the elementary step HCOOH* → HCOO* + H* on O-covered Mo(110) with 6.2 preadsorbed O atoms per nm² (A = 1.12 nm²) was studied in optB88-vdW//rev-vdW-DF2 (remark: the same calculation in rev-vdW-DF2 missed its lab check on clean surfaces' barriers; the barrier may be too high, as the path starts above the reactants' lowest state), where its intrinsic activation energy of the surface step, from the adsorbed reactant equals 0.58 eV.

AlClF2* → AlClF* + F* on the Al-terminated NiAl(100) surface was studied in optB88-vdW//rev-vdW-DF2 (remark: the same calculation in rev-vdW-DF2 missed its lab check), where its intrinsic activation energy of the surface step, from the adsorbed reactant equals 0.41 eV and its transition-state level on the energy profile, with the gas-phase reactant as zero equals -2.39 eV.